Computed values

HSE06 predicts that Zn4In2O7 (zinc indium oxide) (P6_3/mmc) (remark: with a line 73% as strong at 568 cm⁻¹) has an ω of the strongest Raman line (ω > 50 cm⁻¹, HSE06) of 523 cm⁻¹.